First-principles data

monoclinic IGZO (P2/m), Va_{O}–Va_{O} center, Ga and Zn ordered in rows, charge +1, spin 1/2, on the O site with 3 In and 1 Zn at a mean 2.12 Å and the O site with 3 In and 1 Zn at a mean 2.12 Å, about C2h symmetry, nucleus: In with 5 O at 2.12 to 2.20 Å, with the most spin, mean of 2 alike by DFT-HSE06 (remark: this charge is never the stable one; the isotropic part lacks core polarization) => A_iso(¹¹⁵In) 1145 MHz, ¹¹⁵In anisotropic HF coupling A_aniso (A∥ = A_iso + 2A_aniso) 32.3 MHz
bixbyite indium oxide (Ia-3), N_{O}–Va_{In} center, charge 0, spin 1, on the In site with 6 O at a mean 2.19 Å, about C1 symmetry, nucleus: In with 6 O at 2.12 to 2.22 Å, 4.91 Å from the atom with the most spin by r2SCAN on HSE06 geometries (remark: the isotropic part lacks core polarization) => A_iso(¹¹⁵In) 7.92 MHz, ¹¹⁵In anisotropic HF coupling A_aniso (A∥ = A_iso + 2A_aniso) 0.60 MHz